According to HSE06@PBE, HfSnO4(0 1 0) surface (Cmmm, #65) (film 13.6 angstroms in thickness) has an ionization potential of 8.7 eV.
According to DFT-HSE06, ScAlN2(10-10) surface (R-3m, #166) (film 5.3 angstroms in thickness) has a computed band gap of 1.7 eV.
According to DFT-HSE06, In2Ga2P3As(11-20) surface (R3m, #160) (film 4.1 angstroms in thickness) has a computed band gap of 2.5 eV.
According to DFT-r2SCAN, a sheet of Pb3Bi5SbTe12 has an electron affinity of 4.3 eV.
At the DFT-r2SCAN level, a freestanding sheet of ZrSn2SeS5 shows a formation energy of -0.9 eV per atom.
According to PET-MAD-S 1.6 (machine-learned potential), matlockite-type SrFBr (P4/nmm) has a formation energy of -3.5 eV per atom.
According to DFT-PBE, a neutral Co vacancy in MgCo2O4 (Fd-3m) (28-atom cell, from the pure elements) has a formation energy of 3.0 eV.
At the PBE+D3(BJ) level, Ti2Cl3I3 (Pm, #6) shows a mean distance from I to its 2 nearest neighbours of 2.779 Å.
At the vdW-DF-C09 level, a neutral missing O atom (next to 1 Al and 1 Cu) in Cu3In2AlO6 (C2/m, #12) (36-site supercell, all Δμ = 0 relative to the elemental phases) (remark: doubtful: it includes the strain energy of another functional's geometry) shows a formation energy of 4.0 eV.
According to PBE+rVV10L, HfAgGe (I4/mmm) has a density of states within about 0.4 eV of the Fermi level of 0.276 states/eV per atom.
At the PBE+D4 level, Al2AsSb (Pmn21, #31) shows a hole mass (harmonic mean over directions) of 0.336 m_e.
According to DFT-r2SCAN, a neutral O interstitial in cubic La2O3 (Ia-3) (40-atom cell, La-rich) has a formation energy of 6.4 eV.
At the DFT-PBE level, AuCu2Sn (Amm2, #38) shows a density of states within about 0.4 eV of the Fermi level of 0.307 states/eV per atom.
At the PBE+D3(BJ) level, Cu2GaBS4(1 0 0) surface (I-4, #82) (film 12.7 angstroms in thickness) (remark: doubtful: it includes the strain energy of another functional's geometry) shows a surface energy of 1.4 J/m².
According to DFT-PBE, TiCu(1 1 0) surface (P4/mmm, #123) (film 9.3 angstroms in thickness) (remark: doubtful: it includes the strain energy of another functional's geometry) has a surface energy of 1.7 J/m².
At the DFT-PBEsol level, delta-WN(11-20) surface (film 5.7 angstroms in thickness) shows a density of states within about 0.2 eV of the Fermi level of 0.340 states/eV per atom.
According to DFT-PBEsol, Ge2Si (I-4m2, #119) has a computed widest gap near the Fermi level of 0.435 eV and a computed gap between filled and empty levels of 0.435 eV.
At the HSE06@PBE level, a freestanding sheet of Sn5ZnO6 (Pm, #6) (2-layer) shows a computed smallest direct gap of 2.267 eV.
According to DFT-PBEsol, GeSi3 (R3m, #160) has a volume of 21 Å³ per atom.
According to DFT-PBE, CsGeBrCl2 (Cm, #8) has a volume of 35 Å³ per atom.
According to DFT-r2SCAN, NbTi3Si4 (Pmmm, #47) has a density of states within about 0.4 eV of the Fermi level of 0.546 states/eV per atom.
According to SCAN, cotunnite-type CaH2(0 1 0) surface (film 7.1 angstroms in thickness) (remark: doubtful: it includes the strain energy of another functional's geometry) has a surface energy of 0.7 J/m².
At the DFT-PBE level, WAlN2(11-20) surface (P3m1, #156) (film 6.0 angstroms in thickness) shows a mean distance to the nearest neighbour of 1.883 Å, a distance between the film's outermost nuclei of 4.655 Å and a shortest distance between two atoms of 1.818 Å.
According to PET-OMat-S (machine-learned potential), Pd5Pt3Se8 (P1, #1) has a formation energy of -0.3 eV per atom.